Computed values

Formula; Space group; System; Theory; Remark; Result
LaGa2Ge2; P-3m1, No. 164; -; r2SCAN+D3(BJ); -; density of electronic states g(E) within roughly 0.4 eV on either side of the Fermi level 0.307 states/eV per atom
CsAgF3; Cmmm, No. 65; neutral vacancy on the cesium sublattice (V_{Cs}), cell size N_atoms = 30; r2SCAN+SOC; -; density of electronic states g(E) within roughly 0.4 eV on either side of the Fermi level 0.246 states/eV per atom
Sc2Ir2O7; Fd-3m; V substituting for Ir, 1 in 8; GGA-PBEsol; -; "density of electronic states g(E) within roughly 0.4 eV on either side of the Fermi level 0.481 states/eV per atom; spin polarization near the Fermi level -3.63 %; net spin magnetisation per cell 1.208 μB; largest single-site spin moment (m_max) 0.267 μB"
Nb2Co3Cu; R-3m, No. 166; neutral cobalt-on-niobium antisite (Co_{Nb}), cell size N_atoms = 24; HSE; doubtful: the cells may be in different spin or electronic states, so their differences needn't come from the stated change; "density of electronic states g(E) within roughly 0.4 eV on either side of the Fermi level 0.451 states/eV per atom; net spin magnetisation per cell 27.86 μB"
Zr3Ti2N5; I4/mmm; neutral Zr vacancy (site 1 of 2), 50-atom cell; HSE; -; density of electronic states g(E) within roughly 0.4 eV on either side of the Fermi level 0.266 states/eV per atom
CrRh8; I4/mmm, No. 139; neutral chromium-on-rhodium antisite (Cr_{Rh}) (next to 2 Cr and 10 Rh), cell size N_atoms = 27; HSE; -; "density of electronic states g(E) within roughly 0.4 eV on either side of the Fermi level 0.688 states/eV per atom; spin polarization near the Fermi level -21.00 %; net spin magnetisation per cell 0.903 μB; largest single-site spin moment (m_max) 3.232 μB"
Zr5Sn3S; P63/mcm, No. 193; neutral vacancy on the tin sublattice (V_{Sn}), cell size N_atoms = 36; GGA-PBEsol; -; density of electronic states g(E) within roughly 0.4 eV on either side of the Fermi level 0.589 states/eV per atom
B11 TiAg; P4/nmm; Pb substituting for Ti, 1 in 16; HSE; -; density of electronic states g(E) within roughly 0.4 eV on either side of the Fermi level 0.332 states/eV per atom
ScZr2Fe; P4mm, No. 99; neutral zirconium-on-iron antisite (Zr_{Fe}), cell size N_atoms = 32; r²SCAN; -; "density of electronic states g(E) within roughly 0.4 eV on either side of the Fermi level 1.076 states/eV per atom; spin polarization near the Fermi level -11.00 %; net spin magnetisation per cell 4.545 μB; largest single-site spin moment (m_max) 1.900 μB"
PdAu3; Pmm2, No. 25; neutral vacancy on the gold sublattice (V_{Au}) (site 3 of 3), cell size N_atoms = 32; optPBE-vdW; -; density of electronic states g(E) within roughly 0.4 eV on either side of the Fermi level 0.399 states/eV per atom
V2Se; P4/nmm, No. 129; iodine on the selenium site (I_{Se}), 1-in-8 replacement; rev-vdW-DF2; -; density of electronic states g(E) within roughly 0.4 eV on either side of the Fermi level 0.821 states/eV per atom
Sn4S5Te3; P3m1, No. 156; -; DFT-LDA; -; density of electronic states g(E) within roughly 0.4 eV on either side of the Fermi level 0.297 states/eV per atom
Ti2Mo; I4/mmm, No. 139; -; r2SCAN+SOC; -; density of electronic states g(E) within roughly 0.4 eV on either side of the Fermi level 1.435 states/eV per atom
NbTa8; I4/mmm; -; GGA-PBEsol; -; density of electronic states g(E) within roughly 0.4 eV on either side of the Fermi level 1.336 states/eV per atom
Ti2Ru4PtAl3; R3m; neutral Ru vacancy (site 2 of 4), 30-atom cell; GGA-PBEsol; -; density of electronic states g(E) within roughly 0.4 eV on either side of the Fermi level 0.402 states/eV per atom
AlB2-type chromium diboride; -; antimony on the chromium site (Sb_{Cr}), 1-in-8 replacement; optPBE-vdW; -; "density of electronic states g(E) within roughly 0.4 eV on either side of the Fermi level 0.598 states/eV per atom; spin polarization near the Fermi level 34.25 %; net spin magnetisation per cell 11.98 μB; largest single-site spin moment (m_max) 2.011 μB"